Simulation summary

[DFT-r2SCAN] orthorhombic KCN (space group Pmmn, #59), (100) surface plane: surface formation energy = 0.19 J m⁻²
[DFT-r2SCAN] LiMnAl2 (space group Fm-3m, #225), (221) surface plane (remark: perhaps lowered by a distortion): surface formation energy = 1.26 J m⁻²
[DFT-r2SCAN] Li2NiMo3N6 (space group P63/mcm, #193), (0001) surface plane: surface formation energy = 1.71 J m⁻²
[DFT-r2SCAN] Ag2CdSiSeS3 (space group Cm), (001) surface: surface formation energy = 0.32 J m⁻²
[DFT-r2SCAN] ZrNb2Fe4Co (space group R3m, #160), (0001) surface plane: surface formation energy = 2.49 J m⁻²
[DFT-r2SCAN] ordered AuGa1.5Al0.5 (space group P4/mmm, #123), (103) surface plane: surface formation energy = 0.91 J m⁻²
[DFT-r2SCAN] BaIn2Pb2Sb2 (space group R-3m, #166), (01-15) surface plane: surface formation energy = 0.36 J m⁻²
[DFT-r2SCAN] VPd2 (space group Immm, #71), (051) surface plane: surface formation energy = 1.90 J m⁻²